Task: estimate the r2SCAN ΔSCF on r2SCAN+rVV10 geometries result for a surface Ni atom (bonded to H and 4 Si, and to B of the adsorbate; 0.3 Å above the adsorbate-free surface's top heavy atom; one of 2 alike) beside intact adsorbed B2H6 on clean (010)-oriented NiSi surface (Pnma convention, b shorter than a and c) (coverage 0.89 × 10¹⁴ cm⁻²) (remark: its lab check passed, but had no case like this; the thin slab distorts; the surface is metastable, as it has a lower form; at best metastable, as a reacted form is lower; a bond of the surface opens).
Answer: Ni 2p3/2 chemical shift referenced to the substrate's own Ni 2p3/2 line -0.75 eV, initial-state contribution to the substrate-referenced nickel 2p3/2 binding-energy shift -0.71 eV and final-state component of the Ni 2p3/2 CLS (referenced to the substrate line) -0.04 eV